{"formula": "Li2Mg3Si2", "sg": "P2/m", "xc": "r²SCAN", "ρ_calc [g cm⁻³]": 1.86, "decomposition energy (negative if stable) [meV/atom]": 6, "E_coh [eV atom⁻¹]": 2.76}
{"formula": "orthorhombic HfCaO3", "xc": "r²SCAN+rVV10", "net magnetic moment μ [μB per atom]": 0.0}